First-principles data

Within r2SCAN meta-GGA, Si solute at the Σ3 (112)[1-10] STGB in fcc Al (Γ = 1/0.78 atoms/nm²) (remark: this method missed its lab check) is found to have a segregation energy at the preferred site with respect to the substitutional position in bulk Al (negative = exothermic) of -0.22 eV.